Calculated properties

* In₄NP₂As (space group No. 115): DFT-HSE06 theoretical smallest direct gap 0.365 eV
* ZrTiW4Mo6 (space group C2/m): PET-OMat-S (machine-learned potential) bulk modulus 231 GPa
* Au₃Sr₂Ge (space group No. 166): r2SCAN-L density of states within about 0.2 eV of the Fermi level 0.412 states/eV per atom
* CsLaTl2I6 (space group R3): MS1 hole mass (harmonic mean over directions) 0.982 m_e
* PdCoSi (space group No. 216): PET-OMat-S (machine-learned potential) lowest optical phonon at the zone centre (negative if imaginary) 229.1 cm⁻¹
* PbLaKSeTe2 (space group Cmcm): DFT-r2SCAN formation energy -1.25 eV/atom
* ordered Cd₀.₂₅Hg₀.₇₅Te (space group No. 160), at 1.5 GPa: DFT-r2SCAN lowest optical phonon at the zone centre (negative if imaginary) 16.00 cm⁻¹
* Mo3In (space group Pm-3n): WC formation energy 0.17 eV/atom
* WMgO₄ (space group No. 15): DFT (LDA) (remark: doubtful: it includes the strain energy of another functional's geometry) formation energy -2.68 eV/atom; vs measured: WMgO4 (P2/c): formation enthalpy = -1516 kJ/mol, or -2.619 eV/atom (298 K)
* Ge₃Se₄O₂ (space group No. 1), +2.4% biaxial strain in the (010) plane: DFT-r2SCAN volume 24.0 Å³/atom
* PbCdSn2Se4 (space group C2/m), +1.5% biaxial strain in the (010) plane: DFT-PBEsol volume 26.4 Å³/atom
* AlTi₄SiC₂ (space group No. 187): DFT-PBEsol bulk modulus 159 GPa
* PtZrBa (space group No. 129): DFT-HSE06 density of states within about 0.2 eV of the Fermi level 0.813 states/eV per atom, shear modulus (Hill average) 21.23 GPa, Young's modulus (Hill average) 55.55 GPa, elastic constant C11 107.2 GPa, elastic constant C12 41.85 GPa, elastic constant C13 29.65 GPa
* InYNa₂O₄ (space group No. 10): DFT-PBEsol static dielectric constant 13.1
* TiLaMg₆ (space group No. 123): DFT-r2SCAN (remark: not the ground state; doubtful: two programs disagree under PBEsol) largest spin moment on one atom 1.605 μB
* Al₆PdSc₂ (space group No. 164): DFT-HSE06 (remark: doubtful: it includes the strain energy of another functional's geometry) formation energy -0.57 eV/atom
* Pt₃AgYb₄Sb₄ (space group No. 215): DFT-r2SCAN volume 24.1 Å³/atom
* TiPt6Pd (space group P4/mmm), -1% biaxial strain in the (001) plane: DFT-r2SCAN (remark: without LO-TO splitting) highest zone-center phonon frequency 205 cm-1
* AgBGeO₄ (space group No. 82): DFT-PBEsol lowest optical phonon at the zone centre (negative if imaginary) 97.04 cm⁻¹, mean electronic relative permittivity 3.697, long-wavelength refractive index (mean over directions) 1.923, birefringence (extraordinary less ordinary index) -0.042
* AlV₃ (space group No. 123), -2.4% biaxial strain in the (100) plane: DFT-HSE06 (remark: without LO-TO splitting) highest zone-center phonon frequency 355 cm-1
* CuSe (space group No. 59), on the lattice of CuTe: HSE06+D3(BJ) density of states within about 0.2 eV of the Fermi level 0.427 states/eV per atom
* AuSr₂O₂I (space group No. 166): MACE-MPA-0 (machine-learned potential) volume 25.6 Å³/atom
* Ag2AuTlTiSe4 (space group P-42m): MACE-MPA-0 (machine-learned potential) lowest optical phonon at the zone centre (negative if imaginary) 14.67 cm⁻¹
* Sr₂Ba₂SSe₃ (space group No. 47): r2SCAN+D3(BJ)-ATM (remark: doubtful) mean electron effective mass 0.41 m_e